| formula | case | method | remark | built-in bias from the top-minus-bottom electron barrier difference at zero electric displacement [V] |
|---|---|---|---|---|
| a shorted capacitor of tetragonal (P4mm) PbZr0.5Ti0.5O3 (001) between Ir(001) electrodes | 16 cation planes thick, ending in (Zr,Ti)O2 below and PbO above, ordered alloy, fcc Ir strained to fit the film, abrupt single-domain model | RPBE on r²SCAN+rVV10 geometries | not checked against measurements; a band edge is near the Fermi level in r2SCAN+rVV10, so carriers may spill into the film; such voltages were far off in lab checks, mostly with the wrong sign | 0.73 |
| a shorted capacitor of polar (Pca21) Hf0.5Zr0.5O2 (111) between Rh(111) electrodes | 6 cation planes thick, ordered alloy, fcc Rh strained to fit the film, abrupt single-domain model, polarization counted from cubic fluorite, with 1/2 O removed for each outermost cation at its top interface | RPBE on r²SCAN+rVV10 geometries | not checked against measurements; such voltages were far off in lab checks, mostly with the wrong sign | -0.21 |
| a shorted capacitor of polar (Pca21) Hf0.5Zr0.5O2 (001) between W(110) electrodes | 8 cation planes thick, ordered alloy, bcc W strained to fit the film, abrupt single-domain model, polarization counted from cubic fluorite, with Nb in place of all the outermost cations and 1/2 O added for each outermost cation at its top interface | r²SCAN+rVV10 | not checked against measurements; such voltages were far off in lab checks, mostly with the wrong sign | -0.10 |
| polar o-phase (Pca21) Hf0.5Zr0.5O2 (001) layer between two grounded Si-terminated CoSi2 (001) contacts | 8 cation planes thick, ordered alloy, fluorite-type CoSi2 strained to fit the film, abrupt single-domain model, polarization counted from cubic fluorite, with 1/2 O removed and 1/2 F added for each outermost cation at its top interface | LDA on r²SCAN+rVV10 geometries | not checked against measurements; the electrode is strained by up to 5.1%; such voltages were far off in lab checks, mostly with the wrong sign | -0.03 |
| a shorted capacitor of polar (Pca21) Hf0.5Zr0.5O2 (001) between Mo(110) electrodes | 8 cation planes thick, ordered alloy, bcc Mo strained to fit the film, abrupt single-domain model, polarization counted from cubic fluorite, with Ti in place of the metal of the electrode's first plane at its top interface | LDA on r²SCAN+rVV10 geometries | not checked against measurements; a band edge is near the Fermi level in r2SCAN+rVV10, so carriers may spill into the film; electrons in the film probably pin an interface's barrier; such voltages were far off in lab checks, mostly with the wrong sign | -0.76 |
| a shorted capacitor of polar (Pca21) ZrO2 (001) between Ti-ended TiN(111) electrodes | 8 cation planes thick, rock-salt TiN strained to fit the film, abrupt single-domain model, polarization counted from cubic fluorite, with 1/2 O added and 1/2 H added for each outermost cation at its top interface | RPBE on r²SCAN+rVV10 geometries | not checked against measurements; a band edge is near the Fermi level in r2SCAN+rVV10, so carriers may spill into the film; electrons in the film probably pin an interface's barrier; such voltages were far off in lab checks, mostly with the wrong sign | 0.21 |
| ferroelectric o-phase (Pca21) Hf0.5Zr0.5O2 (001) layer between two grounded Ti-terminated TiN (111) contacts | 8 cation planes thick, ordered alloy, rock-salt TiN strained to fit the film, single domain, polarization counted from cubic fluorite, with Al in place of all the outermost cations and 1/2 O removed for each outermost cation at its top interface | RPBE on r²SCAN+rVV10 geometries | not checked against measurements; an interface reacted; such voltages were far off in lab checks, mostly with the wrong sign | 0.50 |
| polar tetragonal (P4mm) PbTiO3(001) slab between the (001) faces of two short-circuited aluminum electrodes | 16 cation planes thick, ending in TiO2 below and PbO above, fcc Al strained to fit the film, abrupt single-domain model | RPBE on r²SCAN+rVV10 geometries | not checked against measurements; carriers spilled into the film in r2SCAN+rVV10, so barriers and fields reflect a pinned band edge, not the interface; an electrode reconstructed; sensitive to the k-mesh; such voltages were far off in lab checks, mostly with the wrong sign | 0.62 |
| a shorted capacitor of wurtzite AlN (0001) between Ti-ended TiN(111) electrodes | 8 cation planes thick, rock-salt TiN strained to fit the film, abrupt single-domain model, with 2/3 N added for each outermost cation at its top interface | TASK on r²SCAN+rVV10 geometries | not checked against measurements; an electrode reconstructed; such voltages were far off in lab checks, mostly with the wrong sign | 0.78 |
| short-circuited Ru(0001)/Pca2_1-Hf0.5Zr0.5O2(111)/Ru(0001) heterostructure | 6 cation planes thick, ordered alloy, hcp Ru strained to fit the film, abrupt single-domain model, polarization counted from cubic fluorite, with Mo in place of the metal of the electrode's first plane at its top interface | RPBE on r²SCAN+rVV10 geometries | not checked against measurements; such voltages were far off in lab checks, mostly with the wrong sign | -0.56 |
| ferroelectric o-phase (Pca21) HfO2 (001) layer between two grounded Ti-terminated TiN (111) contacts | 8 cation planes thick, rock-salt TiN strained to fit the film, abrupt single-domain model, polarization counted from cubic fluorite, with 1/2 O added and 1/2 H added for each outermost cation at its top interface | TASK on r²SCAN+rVV10 geometries | not checked against measurements; such voltages were far off in lab checks, mostly with the wrong sign | -0.08 |
| ferroelectric o-phase (Pca21) Hf0.5Zr0.5O2 (001) layer between two grounded Ta-terminated TaN (111) contacts | 8 cation planes thick, ordered alloy, rock-salt TaN strained to fit the film, abrupt single-domain model, polarization counted from cubic fluorite, with 1/2 H added for each outermost cation at its top interface | LDA on r²SCAN+rVV10 geometries | not checked against measurements; an electrode reconstructed; such voltages were far off in lab checks, mostly with the wrong sign | -0.35 |
| a shorted capacitor of wurtzite Al0.67Sc0.33N (0001) between Mo(110) electrodes | 8 cation planes thick, ordered alloy with zigzag chains of the rarer cation, bcc Mo strained to fit the film, abrupt single-domain model, with 1/3 H added for each outermost cation at its top interface | TASK on r²SCAN+rVV10 geometries | not checked against measurements; such voltages were far off in lab checks, mostly with the wrong sign | -0.01 |
| a shorted capacitor of polar (Pca21) HfO2 (001) between W(110) electrodes | 8 cation planes thick, bcc W strained to fit the film, abrupt single-domain model, polarization counted from cubic fluorite, with 1/2 O removed for each outermost cation at its top interface | PBEsol on r²SCAN+rVV10 geometries | not checked against measurements; such voltages were far off in lab checks, mostly with the wrong sign | -0.35 |
| polar tetragonal (P4mm) PbZr0.5Ti0.5O3(001) slab between the (001) faces of two short-circuited platinum electrodes | 16 cation planes thick, ending in (Zr,Ti)O2 below and PbO above, ordered alloy, fcc Pt strained to fit the film, abrupt single-domain model | PBEsol on r²SCAN+rVV10 geometries | not checked against measurements; such voltages were far off in lab checks, mostly with the wrong sign | 0.44 |
| short-circuited TiN(111)/Al0.67Sc0.33N(0001)/TiN(111) capacitor with a wurtzite film and Ti-terminated electrodes | 8 cation planes thick, ordered alloy with zigzag chains of the rarer cation, rock-salt TiN strained to fit the film, abrupt single-domain model, with 1/3 N removed and 1/3 O added for each outermost cation at its top interface | LDA on r²SCAN+rVV10 geometries | not checked against measurements; the electrode is strained by up to 5.6%; a band edge may be pinned at the Fermi level; such voltages were far off in lab checks, mostly with the wrong sign | -0.52 |